[DFT-r2SCAN] L21 Co2FeAl: magnetic moment per atom = 1.25 μB per atom; vs experiment: saturation moment per atom = 1.32 μB (low temperature compared to Tc, SQUID magnetometry)
[r2SCAN+U] monoclinic ZrV3O9 in Cc (remark: the magnetic order is undecided): magnetic moment per atom = 0.08 μB per atom
[diffusion Monte Carlo on cohesion (with LDA's fixed nodes, against r2SCAN+rVV10)] rhombohedral KSrBr3 in R-3: DMC correction to E_coh = -0.03 eV/atom
[a photovoltaic cell's simulation (drift-diffusion, with HSE06's gap and AMSET on r2SCAN's bands)] orthorhombic perovskite HoGaO3: solar-to-electric conversion efficiency = 0 %
[diffusion Monte Carlo on cohesion (with LDA's fixed nodes)] powellite (CaMoO4): atomisation energy per atom calculated with diffusion QMC = 5.76 eV/atom
[G₀W₀@r2SCAN, before the exciton] monoclinic ZnAl2Se2S2 in C2: calculated QP gap E_g (G₀W₀, no e–h interaction) = 4.22 eV
[r2SCAN+rVV10] chalcopyrite CuGaTe2 in I-42d: mean atomic volume = 26.9 Å^3/atom
[DFT-r2SCAN] monoclinic Na2Mo3Te3O16 in C2: magnetic moment per atom = 0.00 μB per atom